compound & space group & functional & real part of the relative permittivity at 633 nm & Im(ε) at 633 nm \\
\hline
Ag$_5$Ca$_2$ & Ibam & r²SCAN & -13 & 7.1 \\
Pt$_9$Ti$_2$Y & P4/mmm & r²SCAN & 20 & 37 \\
HfLa$_2$P$_4$Sc & P2/m & r²SCAN & 11 & 9.1 \\
Au$_3$Mg$_4$Pt & P4/mmm & r²SCAN & -27 & 14 \\
S$_2$SnY$_3$ & P$\bar{3}$m1 & r²SCAN & -2.3 & 7.0 \\
Mg2PtSn2 & C2/m & r²SCAN & 3.3 & 19 \\
Rh2InP & Pmmn & r²SCAN & -0.22 & 15 \\
Mg$_3$RhSn & Cmcm & r²SCAN & 2.7 & 17 \\
AuNb$_6$Ti & Amm2 & r²SCAN & -11 & 27 \\
AlTi$_2$Zn$_2$ & Cmmm & r²SCAN & 0.11 & 19 \\
Ir$_2$Mg$_3$Sr$_2$ & C2/m & r²SCAN & -5.1 & 14 \\
In$_2$LaPd$_2$ & P2$_1$/m & r²SCAN & -7.0 & 14 \\
CaIn$_2$Pd$_4$Y & P$\bar{6}$m2 & r²SCAN & -5.7 & 8.1 \\
CuLa$_2$Mg$_4$Rh & Amm2 & r²SCAN & -5.3 & 21 \\
CuRh$_4$Y$_5$ & P4/mmm & r²SCAN & -5.9 & 9.0 \\
La2IrAu3Ga4 & P-4m2 & r²SCAN & -3.2 & 18 \\
C$_2$HfNb & R$\bar{3}$m & r²SCAN & 2.9 & 6.3 \\
CdCsH & Cmcm & r2SCAN+rVV10 & 2.2 & 3.7 \\
Cu$_2$LaSn$_2$ & C2/m & r²SCAN & 3.9 & 21 \\
Au$_8$Sr$_3$ & Immm & r²SCAN & -6.6 & 9.6 \\
AuGa$_2$Mg$_2$ & C2/m & r²SCAN & -3.3 & 28 \\
AuIn$_2$PdSr & P4/nmm & r²SCAN & -13 & 14 \\
Hf2AlBi3 & P-4m2 & r²SCAN & 13 & 17 \\
6H-AlCaSi & - & r²SCAN & 5.0 & 9.6 \\